First-principles data

When AgCuAl (space group Imm2) is calculated with GGA-PBEsol, the density of states within about 0.4 eV of the Fermi level is 0.236 states/eV per atom. We ran r2SCAN meta-GGA on the point defect $\mathrm{S_{N}}$ in Hf$_{4}$CN$_{2}$ (space group I4/mmm) (substitution level 1/10) and found that its lattice constant a is 4.573 Å, its lattice constant c is 9.312 Å, its mean distance from the doped site to its 6 nearest neighbours is 2.452 Å and its change in volume per atom is 2.623 %. When the point defect $\mathrm{Ta_{Nb}}$ in Tl$_{3}$NbSe$_{4}$ (space group I$\bar{4}$3m) (substitution level 1/4) is calculated with r2SCAN meta-GGA (remark: doubtful: it includes the strain energy of another functional's geometry), the substitution energy is -0.01 eV. When In4SeS3 (space group R3m) is calculated with r2SCAN+rVV10, the mean electron mass is 0.16 m_e. When the (010) surface of VTiO4 (space group Cmmm) (6.5 Å film) is calculated with GGA-PBE, the largest spin moment on one atom is 1.111 μB. When V substituting for Nb (site 2 of 2) in TaNb3N4 (space group P-6m2) (1 in 12) is calculated with GGA-PBE, the lattice constant a is 2.947 Å, the lattice constant c is 11.49 Å, the mean distance from the doped site to its 6 nearest neighbours is 2.193 Å and the change in volume per atom is -1.159 %. When the (11$\bar{2}$0) facet of hexagonal CdS (4.1 Å thick film) is calculated with PBE+D3, the ionization energy is 6.11 eV. Measurements on CdS (P63mc) find an ionisation energy of 7.21 eV. We ran SevenNet-0 (machine-learned potential) on ordered Ga$_{0.5}$Al$_{1.5}$BAs$_{3}$ (space group P31m) and found that its energy of formation is -0.16 eV/atom.